Computed values

Formula & Space group & Case & Functional & Remark & Result \\
\hline
scandium iron ruthenium silicide (Sc$_3$Fe$_2$RuSi$_3$) & #38 & -1.2% (001) biaxial strain & PBEsol+DMFT & - & maximum PM-phase persistent d-shell moment 0.376 μB; instantaneous d-shell moment (maximum over sites) 1.740 μB; quasiparticle mass enhancement 1.502 \\
MnCoPd$_2$Ni$_2$ intermetallic & #10 & - & PET-OMat-S (machine-learned potential) & - & volume 12.8 Å³ per atom \\
ZrNb$_2$SiC$_4$ & #156 & - & HSE12s & - & calculated E$_{gap}$ 0.00 eV \\
Rh2NiCuAl6 & Amm2 & - & PBEsol & - & ΔH$_f$ -0.60 eV per atom \\
γ-Ba$_4$Ta$_2$O$_9$ & #176 & uniaxial [1-100] strain of -1.2% & r2SCAN & - & low-frequency dielectric constant 16.7 \\
tantalum ruthenium chromium nitride (Ta$_2$Ru$_3$CrN$_6$) & #12 & - & r2SCAN & - & density of states within about 0.4 eV of the Fermi energy 0.684 states/eV per atom \\
hafnium nickel zinc germanide (HfNi$_4$Zn$_2$Ge) & #123 & - & PBEsol & - & ΔH$_f$ -0.34 eV per atom \\
CrCo$_3$ intermetallic & #139 & - & SevenNet-0 (machine-learned potential) & without LO-TO splitting & highest optical phonon frequency at Γ 224 cm-1 \\
cobalt palladium telluride (Co$_3$PdTe$_8$) & #12 & - & PET-OMat-S (machine-learned potential) & - & bulk modulus K 42 GPa \\
strontium yttrium fluoride (SrY$_2$F$_8$) & #123 & - & HSE06 & doubtful & hole effective mass m$_h$* harmonically averaged over directions 2.684 m_0 \\
iridium tin selenide (IrSnSe$_4$) & #10 & - & SCAN & doubtful: it includes the strain energy of another functional's geometry & ΔH$_f$ -0.35 eV per atom \\
Li2TeCl6 & P-31m & P-31m order with 33% unlike pairs & r2SCAN & - & calculated E$_{gap}$ 0.00 eV \\